First-principles data

## pristine TiN (100) facet, surface Ti atom (bonded to 5 N and H, and to B of the adsorbate; 0.1 Å below the adsorbate-free surface's top heavy atom) beside the adsorbed product of the step BH3 → BH2* + H*, at a coverage of 0.86/nm²
PBEsol ΔSCF on r²SCAN+rVV10 geometries results
remark: its lab check passed, but had no case like this; its calibration, in a metal, may not carry over; the product may have lower forms
Ti 2p3/2 binding energy (referenced to the Fermi level, calibrated to one measured line): 454.86 eV